adlayer of NO on the Al-terminated (110) surface of D0₂₃-type ZrAl3, 1.47 nm² cell
functional: r2SCAN+rVV10//rev-vdW-DF2
remark: not checked against measurements; at best metastable in rev-vdW-DF2; may be too high, as it was run without spin
mean adsorption energy per adsorbate at 0.7 per nm² (negative values mean binding): -3.19 eV
mean adsorption energy per adsorbate at 2.7 per nm² (negative values mean binding): -3.03 eV

an adlayer of cod on Al/Cu-terminated θ-CuAl2(101), 1.88 nm² cell, cod: 1,5-cyclooctadiene
functional: RPBE//rev-vdW-DF2
remark: not checked against measurements
mean adsorption energy per adsorbate at 0.5 per nm² (negative values mean binding): 0.46 eV
mean adsorption energy per adsorbate at 1.6 per nm² (negative values mean binding): 0.56 eV
mean adsorption energy per adsorbate at 2.1 per nm² (negative values mean binding): 0.54 eV
mean adsorption energy per adsorbate at 3.2 per nm² (negative values mean binding): 0.88 eV

adlayer of dmbd on Al/Ru-terminated RuAl(110), 1.01 nm² cell, dmbd: 2,3-dimethylbutadiene
functional: optB88-vdW//rev-vdW-DF2
remark: not checked against measurements; a forced packing, past saturation
mean adsorption energy per adsorbate at 3.9 per nm² (negative values mean binding): -0.72 eV

η2-CuAl(001) (Al/Cu-terminated, axes b < c < a) with a CO adlayer, 1.23 nm² cell
functional: rev-vdW-DF2
remark: not checked against measurements; the surface itself rearranges; a forced packing, past saturation
mean adsorption energy per adsorbate at 13.0 per nm² (negative values mean binding): -0.51 eV

an adlayer of C2H4 on Rh(100), 1.16 nm² cell
functional: r2SCAN+rVV10//rev-vdW-DF2
remark: at best metastable in rev-vdW-DF2; a forced packing, past saturation
mean adsorption energy per adsorbate at 7.7 per nm² (negative values mean binding): -0.69 eV